Crystal; Symmetry; System; Functional; Cell volume per atom [Å^3/atom]
SnSi2O6; C2, No. 5; (001)-plane biaxial strain: +1.6%; PET-MAD-S 1.6 (machine-learned potential); 14.6
GeSi2; C2/m, No. 12; [100] axis strained uniaxially by +1.2%; Tersoff (force field); 21.0
2H-SnS2; P-3m1; -; rev-vdW-DF2; 23.2
Al4SnO8; C2/m, No. 12; -; DFT-PBEsol; 10.6